Simulation summary

formula  method  remark  result
W single atom on a free-standing 1H-MoS2 monolayer with a single O-for-S substitution in the top S layer  r2SCAN+rVV10  this method missed its lab check; the atom pulls one of the sheet's from its place  transition-state energy for penetration relative to the free atom -0.57 eV; formation energy of the pass-through transition state, referenced to bulk W 7.79 eV; energy of the penetration transition state referenced to the adatom on the pristine sheet 1.36 eV
isolated Sn atom on substrate-free 1H-MoS2 single layer with a through-thickness S divacancy, one S atom missing from each face at the same lateral site  HSE06+rVV10 on r2SCAN+rVV10 geometries  the same calculation in r2SCAN+rVV10 missed its lab check; the top is a crossing of two electronic states  transition-state energy for penetration relative to the free atom -0.22 eV; energy of the penetration transition state referenced to the adatom on the pristine sheet 0.93 eV
one Cr atom on free-standing monolayer 1H-MoSe2 with a vacancy of one Mo and all its six Se neighbours  RPBE on r2SCAN+rVV10 geometries  the same calculation in r2SCAN+rVV10 missed its lab check; the empty opening is metastable  transition-state energy for penetration relative to the free atom -4.10 eV; energy of the penetration transition state referenced to the adatom on the pristine sheet -3.45 eV
one molybdenum atom on an unsupported 1H-phase WSe2 monolayer with one selenium vacancy on the upper side  rev-vdW-DF2 on r2SCAN+rVV10 geometries  the same calculation in r2SCAN+rVV10 missed its lab check; the top is a crossing of two electronic states  transition-state energy for penetration relative to the free atom -0.57 eV; energy of the penetration transition state referenced to the adatom on the pristine sheet 0.26 eV
single K atom on freestanding pristine monolayer 1T-SnS2  r2SCAN+rVV10  this method missed its lab check; may not be converged  transition-state energy for penetration relative to the free atom 2.47 eV; formation energy of the pass-through transition state, referenced to bulk K 3.39 eV
single-atom Cr on a suspended graphene sheet with a 4O-substituted divacancy rim  rev-vdW-DF2 on r2SCAN+rVV10 geometries  the same calculation in r2SCAN+rVV10 missed its lab check; may not be converged  transition-state energy for penetration relative to the free atom -0.31 eV; energy of the penetration transition state referenced to the adatom on the pristine sheet 0.10 eV
one Ir atom on free-standing monolayer 1T-PtSe2 with two Se vacancies, one in each face and as close as they can be  rev-vdW-DF2 on r2SCAN+rVV10 geometries  the same calculation in r2SCAN+rVV10 missed its lab check  transition-state energy for penetration relative to the free atom -4.74 eV; energy of the penetration transition state referenced to the adatom on the pristine sheet -0.61 eV
one platinum atom on an unsupported GaS monolayer with one sulfur vacancy on the upper side  RPBE on r2SCAN+rVV10 geometries  the same calculation in r2SCAN+rVV10 missed its lab check; the path crosses beside the opening  transition-state energy for penetration relative to the free atom -1.89 eV; energy of the penetration transition state referenced to the adatom on the pristine sheet 0.65 eV